Calculated properties

La12Fe6Sn (Im-3, no. 204) / r2SCAN meta-GGA / shear modulus: 14 GPa / modulus of elasticity: 37 GPa